Computed values

Crystal; Symmetry; Case; Functional; Remark; Result
Ag2CuInS4; Ama2; -; r2SCAN; -; "density of states within about 0.4 eV of the Fermi energy 0.639 states/eV per atom; configurational energy (I-4 ordering taken as zero) 14.35 meV/atom"
LuScNb2Si2; P21/m, #11; -; PBEsol; -; density of states within about 0.4 eV of the Fermi energy 0.721 states/eV per atom
FeIr3; Pm-3m, #221; +1.6% strain along the [001] axis, no transverse cell relaxation; BEEF-vdW; -; "density of states within about 0.4 eV of the Fermi energy 1.132 states/eV per atom; largest atomic spin magnetic moment 2.763 μ_B; E_strain 4.438 meV/atom; uniaxial stress (tension positive) 6.346 GPa"
Ni5PdIn9; P31m, #157; -; AM05; -; density of states within about 0.4 eV of the Fermi energy 0.338 states/eV per atom
In4CuO7; C2/m, #12; at 4 GPa; HSE06; -; density of states within about 0.4 eV of the Fermi energy 0.063 states/eV per atom
SrCaCoMoO6; I-4; -; r2SCAN; -; "density of states within about 0.4 eV of the Fermi energy 0.179 states/eV per atom; largest atomic spin magnetic moment 2.673 μ_B"
NiAlCl6; C2/m, #12; (100)-plane biaxial strain: +4.5%; rev-vdW-DF2; -; "density of states within about 0.4 eV of the Fermi energy 0.365 states/eV per atom; spin polarization around the Fermi energy 81.16 %; largest atomic spin magnetic moment 0.689 μ_B; E_strain 20.36 meV/atom; average of the two in-plane principal stresses (tension taken as positive) 3.446 GPa"
Co2PdSe4; P-1, #2; ordered C2/m structure; r2SCAN; -; density of states within about 0.4 eV of the Fermi energy 0.490 states/eV per atom
FePd2PtNi4; Pm; -; PBEsol; doubtful: it relaxed to a cell whose proportions differ from the given one's by over 8%; "density of states within about 0.4 eV of the Fermi energy 1.173 states/eV per atom; spin polarization around the Fermi energy -46.91 %; largest atomic spin magnetic moment 3.082 μ_B; configurational energy (Pmmm ordering taken as zero) 3.337 meV/atom"
CuCoSnSe4; Imma; +2% biaxial strain in the (001) plane; AM05; -; density of states within about 0.4 eV of the Fermi energy 0.427 states/eV per atom
CoRh3Cu4Al8; Imm2, #44; (001)-plane biaxial strain: -0.75%; PBEsol; -; "density of states within about 0.4 eV of the Fermi energy 0.124 states/eV per atom; E_strain 1.935 meV/atom; average of the two in-plane principal stresses (tension taken as positive) -2.886 GPa"
Ti2Pt8Zn3InGa2; I4/mmm, #139; -; PBEsol; -; density of states within about 0.4 eV of the Fermi energy 0.388 states/eV per atom
C4H9Sb7; P21/m; -; r²SCAN+D3(BJ); doubtful: the cells may differ in a second way, such as a distortion that only some of them made, so their differences needn't come from the stated change; density of states within about 0.4 eV of the Fermi energy 0.136 states/eV per atom
In8Al2N8BiSb; Pm, #6; -; vdW-DF-cx; -; density of states within about 0.4 eV of the Fermi energy 0.147 states/eV per atom
AgIrPt4Al8; P2/m, #10; -; PBEsol; -; "density of states within about 0.4 eV of the Fermi energy 0.262 states/eV per atom; Hill shear modulus 69.91 GPa; VRH-averaged elastic modulus E 183.8 GPa; ν_VRH 0.314; longitudinal acoustic velocity (polycrystalline average) 5.088 km s⁻¹; S-wave velocity of the polycrystalline material 2.648 km s⁻¹"
CoNiSi; Pnma, #62; at 20 GPa; mTASK; -; density of states within about 0.4 eV of the Fermi energy 0.656 states/eV per atom
Ba3HfZr2Sb6; C2/m, #12; -; LDA; -; density of states within about 0.4 eV of the Fermi energy 0.317 states/eV per atom
Hf2NiSi3; Fmmm, #69; -; vdW-DF2; -; density of states within about 0.4 eV of the Fermi energy 0.295 states/eV per atom
WCo6Al5; Cmmm, #65; spin-paired calculation; r2SCAN; -; density of states within about 0.4 eV of the Fermi energy 0.779 states/eV per atom
ZnSbAs; P213, #198; at 1 GPa; MS1; -; density of states within about 0.4 eV of the Fermi energy 0.485 states/eV per atom
TiZr2Ru4Ge2Si2; Immm; -; HSE06; -; density of states within about 0.4 eV of the Fermi energy 0.399 states/eV per atom
FeCo3Ru4Ni6; Pm; -; r²SCAN+rVV10; -; "density of states within about 0.4 eV of the Fermi energy 1.162 states/eV per atom; spin polarization around the Fermi energy -30.22 %; largest atomic spin magnetic moment 3.046 μ_B"
Ti2Nb6C4AsP3; Cm, #8; -; vdW-DF3-opt1; -; density of states within about 0.4 eV of the Fermi energy 0.302 states/eV per atom
MgNi2; Pnma, #62; -; r²SCAN+rVV10; -; density of states within about 0.4 eV of the Fermi energy 0.897 states/eV per atom